Computed values

At the PBEsol level, Co adatom at a close-packed Mo(110) step (remark: functionals disagree on its spin) shows an energy at the lower step edge relative to the terrace of -0.469 eV. At the PBEsol level, a single Ti adatom at an A step (with a square microfacet) of Cu(111) (remark: the adatom is metastable, as it's lower once it enters or rearranges the surface) shows an energy at the lower step edge relative to the terrace of -0.949 eV. According to r2SCAN+rVV10, an isolated Al atom adsorbed at the B-type ledge of Pd(111) (triangular microfacet geometry) (remark: the adatom is metastable, as it's lower once it enters or rearranges the surface; the slab's magnetism may be an artefact) has an energy at the lower step edge relative to the terrace of -1.013 eV. According to PBEsol, a single Pd adatom at a close-packed step of V(110) has an energy at the lower step edge relative to the terrace of -0.519 eV. At the r2SCAN+rVV10 level, a single Zn adatom at a B step (with a triangular microfacet) of Hf(0001) (remark: the slab's magnetism may be an artefact) shows an energy at the lower step edge relative to the terrace of -0.502 eV. According to PBEsol, a single magnesium adatom at an A-type step, with its square microfacet, on Rh(111) has an energy at the lower step edge relative to the terrace of -0.885 eV. According to RPBE, an isolated Al atom adsorbed at the B-type ledge of Zn(0001) (triangular microfacet geometry) (remark: the adatom is metastable, as it's lower once it enters or rearranges the surface) has an energy at the lower step edge relative to the terrace of -0.362 eV. According to r2SCAN+rVV10, a single Au adatom at a close-packed step of Al(100) has an energy at the lower step edge relative to the terrace of -0.210 eV.